DFT results

As2Te2S in C2/m was studied in TPSSh (remark: doubtful: it includes the strain energy of another functional's geometry), where its excess enthalpy over a mechanical mixture of C2/m As₂Te₃ and C2/m As₂S₃ equals 49.34 meV/atom.